Simulation summary

r²SCAN ΔSCF on r²SCAN+rVV10 geometries run on beta-Si3N4 (0001) (clean surface), Mo atom (in C5MoO5; bonded to 5 C, and to N and Si of the surface) of reacted Mo(CO)6 (split into C5MoO5 (on N and Si) and CO (on N and Si)), surface concentration Γ = 0.67 nm⁻² (remark: its lab check passed, but had no case like this; the surface is metastable, as it has a lower form; its calibration, in a metal, may not carry over; other products may be lower; less sure for a transition metal in a compound) finished: EB(Mo 3d5/2) (adsorbate-free surface E_vac = 0, calibrated to one experimental line) = 233.98 eV
r²SCAN ΔSCF on r²SCAN+rVV10 geometries run on clean Ta(110), Mo atom (in F4Mo; bonded to 4 F, and to 2 Ta of the surface) of reacted MoF6 (split into F4Mo (on Ta) and 2 × F (on Ta)), surface concentration Γ = 0.81 nm⁻² (remark: its lab check passed, but had no case like this; its calibration, in a metal, may not carry over; other products may be lower; less sure for a transition metal in a compound) finished: BE(Mo 3d5/2) relative to the Fermi edge with single-line experimental calibration = 228.21 eV
PBEsol ΔSCF on r²SCAN+rVV10 geometries run on clean Mo(110), surface Mo atom (bonded to 10 Mo, and to Ru of the adsorbate; 0.1 Å above the adsorbate-free surface's top heavy atom; one of 3 alike) beside intact adsorbed Ru(EtCp)2, surface concentration Γ = 0.89 nm⁻² (remark: its lab check passed, but had no case like this; partly dissociated, with a bond stretched by over 18%) finished: BE(Mo 3d5/2) relative to the Fermi edge with single-line experimental calibration = 227.73 eV, ΔBE(Mo 3d5/2) vs. the substrate peak = -0.17 eV
PBEsol ΔSCF on r²SCAN+rVV10 geometries run on bare Ni(111), Mo atom (in Cl4Mo; bonded to 4 Cl, and to 3 Ni of the surface) of the adsorbed product of the step MoCl5 → MoCl4* + Cl*, coverage 1.20 per nm² (remark: its lab check passed, but had no case like this; its calibration, in a metal, may not carry over; the product may have lower forms; about the mean of a spin-split line; less sure for a transition metal in a compound) finished: BE(Mo 3d5/2) relative to the Fermi edge with single-line experimental calibration = 228.04 eV
PBEsol ΔSCF on r²SCAN+rVV10 geometries run on ZnO(0001) (wurtzite, hydroxylated, 5.6 bridging OH/nm²), Mo atom (bonded to 6 F, and to O of the surface) of intact adsorbed MoF6, surface concentration Γ = 0.92 nm⁻² (remark: its lab check passed, but had no case like this; the slab has an unscreened polarization field; partly dissociated, with a bond stretched by over 18%; the slab's own field lowers the top's lines by roughly 0.2 eV against the substrate's; its calibration, in a metal, may not carry over; a bond of the surface opens; less sure, as electrons probably drifted into a level that the hole pulls down; functionals disagree widely; less sure for a transition metal in a compound) finished: EB(Mo 3d5/2) (adsorbate-free surface E_vac = 0, calibrated to one experimental line) = 236.33 eV
r²SCAN ΔSCF on r²SCAN+rVV10 geometries run on bare monoclinic ZrO2(-111), Mo atom (bonded to O and 4 Cl, and to O of the surface) of intact adsorbed MoOCl4, coverage 0.75 per nm² (remark: its lab check passed, but had no case like this; partly dissociated, with a bond stretched by over 18%; its calibration, in a metal, may not carry over; less sure, as electrons probably drifted into a level that the hole pulls down; functionals disagree widely; less sure for a transition metal in a compound) finished: EB(Mo 3d5/2) (adsorbate-free surface E_vac = 0, calibrated to one experimental line) = 237.74 eV
LAK ΔSCF on r²SCAN geometries run on Mo(110)/monoclinic HfO2(010)/Mo(110) with an excess of 5.6 O atoms nm⁻², Mo atom (bonded to 1 H at 1.84 Å and 10 Mo at 2.63 to 3.17 Å; bonded to the added H; 2.0 Å into the electrode from the electrode's outer plane) at interstitial H (3.3 Å into the electrode from the electrode's outer plane) in a stack (remark: atoms' shifts narrowly missed their lab check; one small model of the interface) finished: Mo 3d5/2 XPS peak position in binding energy (EF = 0, calibrated to one measured peak) = 228.18 eV, Mo 3d core-electron binding energy (CEBE) minus its mean inside the electrode without the defect = -0.01 eV
r²SCAN ΔSCF run on amorphous SiO2 layer between (110)-oriented molybdenum electrodes with an additional 1.8 oxygen atoms per square nanometre, Mo atom (bonded to 1 O at 2.36 Å, 8 Mo at 2.52 to 3.05 Å and 1 La at 3.10 Å; bonded to the added La; in the electrode's outer plane) at La on Mo's site (1.6 Å into the amorphous SiO2 from the electrode's outer plane) in a stack (remark: atoms' shifts narrowly missed their lab check; one small model of the interface; the stack has a lower, rebuilt form; includes a wider rearrangement of the stack; atoms move off their sites) finished: Mo 3d5/2 XPS peak position in binding energy (EF = 0, calibrated to one measured peak) = 227.57 eV, Mo 3d core-electron binding energy (CEBE) minus its mean inside the electrode without the defect = -0.50 eV
PBEsol ΔSCF on r²SCAN+rVV10 geometries run on (001)-oriented anatase TiO2 after surface hydroxylation (4.7 × 10¹⁴ terminal OH groups/cm²), Mo atom (bonded to 2 O and 2 Cl, and to O of the surface) of intact adsorbed MoO2Cl2, surface concentration Γ = 0.78 nm⁻² (remark: its lab check passed, but had no case like this; the real surface's full reconstruction is left out; its calibration, in a metal, may not carry over; less sure, as electrons probably drifted into a level that the hole pulls down; functionals disagree widely; less sure for a transition metal in a compound) finished: EB(Mo 3d5/2) (adsorbate-free surface E_vac = 0, calibrated to one experimental line) = 237.91 eV